First-principles data

Formula & Case & Functional & Remark & ¹⁷O quadrupole coupling C_Q (eQV_zz/h) [MHz] & Asymmetry η_Q of the quadrupole coupling tensor \\
\hline
a-InGaZnO₄ & O atom (bonded to 2 Ga and 1 Zn at 1.87 to 1.96 Å), defect-free, quenched sample 8 & r2SCAN & such values missed their lab check; a learned potential made the glass & 4.96 & 0.51 \\